Computed values

| Compound | Space group | System | Method | Remark | Result |
|---|---|---|---|---|---|
| Pd4Au5 (110) surface | I4/mmm, #139 | 12.0 Å film | HISS | - | computed band gap 0.00 eV |
| HfPt2S2Se4 | C2/m | sheet, 2 layers | HISS+SOC | doubtful: the cells may differ in a second way, such as a distortion that only some of them made, so their differences needn't come from the stated change | computed smallest direct gap 2.179 eV |
| ZrTaIr2 (110) surface | P4/mmm, #123 | 10.5 Å film | r²SCAN | - | mean distance to the nearest neighbour 2.764 Å; distance between the film's outermost nuclei 9.218 Å; shortest distance between two atoms 2.696 Å |
| Mo2Ir3Pt3 | Pm, #6 | - | HSE | doubtful: it includes the strain energy of another functional's geometry | formation energy -0.25 eV per atom |
| MgGa12 | Im-3, #204 | neutral interstitial hydrogen atom (H_i), 26-atom cell, Mg-rich | r²SCAN | - | formation energy 0.98 eV |
| BaMnCoP2 (100) surface | I-4m2, #119 | 3.8 Å film | HSE | - | density of states within about 0.2 eV of the Fermi level 0.142 states/eV per atom; spin polarisation near the Fermi level 100 %; largest spin moment on one atom 4.008 μB |
| ScTaO4 | P2/m | sheet, 3 layers | MACE-MPA-0+D3(BJ) (machine-learned potential) | - | cleavage energy 0.39 J/m² |
| Zn3GaO4 | I-42m, #121 | aluminum-for-gallium substitution (Al_Ga), 1 in 4 | r²SCAN+rVV10 | - | density of states within about 0.4 eV of the Fermi level 0.100 states/eV per atom |
| FrNbF6 | R-3, #148 | - | GGA-PBEsol | - | lattice constant a 8.123 Å; lattice constant c 8.303 Å; density 4.514 g/cm³; mean distance to the nearest neighbour 2.066 Å; shortest distance between two atoms 1.905 Å |
| NbV3Te8 | R-3m | - | r²SCAN+rVV10 | - | volume 27.0 Å³ per atom |
| In4P3As | R3m | (11-20) surface, 8.4 Å film | PBEsol+D3(BJ) | - | electron affinity 3.84 eV |
| Zn3STe2 | Cc, #9 | - | PET-MAD-S 1.6 (machine-learned potential) | - | bulk modulus 54 GPa |